[r2SCAN] KCNS(010) surface (#57), film thickness 9.9 Å: surface energy per unit area = 0.21 J/m2
[r2SCAN] PdAu2In(100) surface (#119), film thickness 8.2 Å: surface energy per unit area = 1.06 J/m2